Calculated properties

Task: estimate the r2SCAN meta-GGA result for trigonal Mg2HgMnTe4 in P3m1 (remark: not the ground state).
Answer: onset of the high-absorption region (α ≥ 10/μm) 2.527 eV, reflectance R at λ = 589 nm 23.56 %, real refractive index (589 nm) 2.865, absorption index k at 589 nm 0.234, real refractive index (193 nm) 1.671 and absorption index k at 193 nm 2.066

Task: estimate the revPBE0 result for SnI3 in R-3.
Answer: calculated energy band gap 3.4 eV

Q: What does DFT (PBEsol) give for trigonal Sn3Ge12Pb in P3m1 (-1% uniaxial strain along [11-20])?
A: The E(ε) − E(0) is 0.534 meV per atom and the uniaxial stress (+ tensile, − compressive) is -0.639 GPa.

Q: What does r2SCAN meta-GGA give for trigonal B2Al2NP3 in P3m1 (remark: doubtful: the result may have an error that comes from the set-up or the analysis)?
A: The first-shell ⟨d⟩ at the B site is 1.927 Å.

Task: estimate the HSE06 hybrid DFT result for PbZnSnS3 in P3m1 (remark: doubtful: it includes the strain energy of another functional's geometry).
Answer: enthalpy of formation -0.4 eV atom⁻¹

Q: What does MACE-MPA-0 (machine-learned potential) give for orthorhombic Fe5Zn in Cmmm?
A: The Hill-averaged shear modulus G_H is 69.71 GPa, the modulus of elasticity (Hill average) is 184.3 GPa, the Hill-averaged Poisson ratio is 0.322, the aggregate compressional wave velocity V_P is 5.812 km s⁻¹, the transverse acoustic velocity v_T in polycrystalline form is 2.978 km s⁻¹ and the elastic Debye temperature θ_D is 432.2 K.

Task: estimate the TM result for rhombohedral CaReF6 in R-3m.
Answer: magnetization M 0.4 Bohr magnetons per atom

Q: What does HSE06 hybrid DFT give for wurtzite-stannite Cu2ZnSnS4 (+2.4% biaxial strain in the (010) plane)?
A: The maximum first-shell Cu–neighbour separation r_max is 2.363 Å and the ε_⊥ (normal to the (010) plane) is -1.831 %.

Q: What does HSE06 hybrid DFT give for triclinic Ag4SiGeS6 in P1?
A: The calculated energy band gap is 2.0 eV.

Q: What does vdW-DF-C09 give for monoclinic Ge2Te5 in C2/m (+3.6% shear strain between [100] and [010])?
A: The calculated energy band gap is 0.0 eV.

Task: estimate the HSE06+D3 result for C8H9NOS in P-1.
Answer: maximum first-shell S–neighbour separation r_max 1.666 Å

Q: What does r²SCAN+rVV10 give for orthorhombic Hf2Pd2SiGe3 in Amm2?
A: The volume is 17 Å³ per atom.

Task: estimate the DFT (PBEsol) result for orthorhombic ZrNb2C2 in Immm.
Answer: DOS near E_F (about ±0.2 eV) 0.316 states/eV per atom, Hill-averaged shear modulus G_H 135.9 GPa, modulus of elasticity (Hill average) 335.2 GPa, Hill-averaged Poisson ratio 0.233, aggregate compressional wave velocity V_P 7.350 km s⁻¹ and transverse acoustic velocity v_T in polycrystalline form 4.335 km s⁻¹

Q: What does HSE06+D3 give for triclinic C4H8N2O2Se in P-1 (-3% uniaxial strain along [010])?
A: The cell parameter a is 6.009 Å, the b-axis length is 6.919 Å, the c is 8.643 Å, the ρ is 1.947 g/cm^3, the nearest-neighbor distance averaged over all atoms is 1.168 Å and the min. Se–1NN distance is 1.889 Å.

Q: What does DFT (PBEsol) give for cubic Cr6InSi in Pm-3 (-2% biaxial strain in the (001) plane)?
A: The volume is 12 Å³ per atom.

Task: estimate the PET-OMat-S (machine-learned potential) result for monoclinic MgZnO2 in Cm (-1.6% biaxial strain in the (001) plane).
Answer: E(ε) − E(0) 3.578 meV per atom and avg. in-plane stress (+ = tension) -2.954 GPa